Formula & Symmetry & Method & EFG V$_{zz}$ (Ge) [×10²¹ V/m²] & Germanium electric field gradient (EFG) asymmetry parameter & Ge quadrupolar coupling constant C$_{Q}$ (absolute value) [MHz] & Highest Ge NQR frequency [MHz] \\
\hline
CaFeGe2O6 & C2/c & r²SCAN+U & -11.5 & 0.55 & 54.7 & 8.89 \\